Computed values

HfCo2PdSi4 (Pm), -2.25% biaxial strain in the (010) plane by SevenNet-0 (machine-learned potential) -> mean atomic volume 13.8 Å3/atom
IrCoNiSi6 (Imm2, orthorhombic) by DFT-PBE -> mean atomic volume 13.9 Å3/atom